bare Al(111) slab, N atom (in C6H18HfN3; bonded to 2 C and Hf; one of 2 alike) of the adsorbed product of the step Hf(NMe2)4 → Hf(NMe2)3* + NMe2*, coverage 0.91 × 10¹⁴ cm⁻² by r2SCAN ΔSCF on r2SCAN+rVV10 geometries (remark: its lab check passed, but had no case like this; the product may have lower forms; the hole is probably overscreened in this small cell) => N 1s BE (vs. EF, one-point calibration to experiment) 398.24 eV